- [Zn(HSO<sub>4</sub>)(H<sub>2</sub>O)<sub>5</sub>]+ (solvent: water), octahedral, singlet, ligand bound by 1 sulfuryl O, protonated at sulfuryl O; ligand, in any protonation state: sulfate: B3LYP-D4/C-PCM with no outer waters bond length from Zn to the ligand's sulfuryl O 2.124 Å, shortest bond length from Zn to water 2.104 Å, longest bond length from Zn to water 2.206 Å